According to r2SCAN+rVV10, C16H16CaO5S [Cmc2_1] has an elastic constant (C44) of 10.2 GPa, an elastic constant (C55) of 4.3 GPa and an elastic constant (C66) of 2.1 GPa. According to r2SCAN+rVV10, Ag2AlSbSe4 [P1] has an elastic constant (C24) of -9.0 GPa, an elastic constant (C25) of 4.3 GPa, an elastic constant (C26) of -10.9 GPa, an elastic constant (C34) of -4.5 GPa, an elastic constant (C35) of 4.0 GPa and an elastic constant (C36) of -3.7 GPa. According to DFT-r2SCAN, Ti5ZnGa3 [P6_3/mcm] has an elastic constant (C11) of 249 GPa, an elastic constant (C12) of 90.3 GPa, an elastic constant (C13) of 48.5 GPa, an elastic constant (C33) of 245 GPa and an elastic constant (C44) of 67.2 GPa. At the DFT-r2SCAN level, Mn2WSi [Fm-3m] shows an elastic constant (C11) of 511 GPa, an elastic constant (C12) of 194 GPa and an elastic constant (C44) of 158 GPa.